At the r2SCAN+rVV10 level, a lone W adatom on F/Si(111) with every first-layer Si atom bearing one F (remark: a lower site may have been missed; an idealized termination) shows a dTS(ad–Si), shortest, lowest-barrier hop of 2.38 Å, a transition-state height above the clean surface's topmost atom, for the lowest-barrier hop of -0.09 Å and a magnitude of the Hirshfeld atomic spin population N↑ − N↓ of the adatom at the easiest hop's saddle point of 3.20 μB.